Calculated properties

crystal & space group & functional & remark & volume [Å³ per atom] \\
\hline
ordered Mn$_{3}$Ge$_{0.5}$Sn$_{0.5}$ & Pm$\bar{3}$, cubic & DFT-PBEsol & - & 12 \\
Mg2HgZnSe4 & I-42m & HSEsol & - & 25 \\
ordered TiRhAs$_{0.5}$P$_{0.5}$ & P$\bar{4}$m2, tetragonal & DFT-HSE06 & - & 16 \\
KAuCl2 & C2/m & DFT-r2SCAN & - & 38 \\
Mg8Ga & I4/mmm & DFT-r2SCAN & - & 21 \\
Y$_{3}$RhPd$_{2}$InSn$_{2}$ & Amm2, orthorhombic & SevenNet-0 (machine-learned potential) & doubtful: it relaxed to a cell whose proportions differ from the given one's by over 8% & 22 \\
cesium hexabromouranate(IV) & Fm-3m & PET-OMat-S (machine-learned potential) & - & 42 \\
NbAu$_{2}$Zn$_{3}$ & P4/mmm, tetragonal & DFT-r2SCAN & - & 16 \\